DFT results

The band of the antisymmetric C-H stretch of CH3 bonded to Si (2 modes per cell) at the reacting site after the step SiH3CH3(g) → SiH2CH3* + H* (at neighbouring atoms of two dimers in one row (bare Si and bare Ge)) on silicon (001) (clean, 2x1 reconstruction) (supercell cross-section 2.4 nm²) was studied in GGA-PBEsol (remark: not checked against measurements; the product may have lower forms), where its out-of-plane IR intensity per cell equals 0.0 km/mol.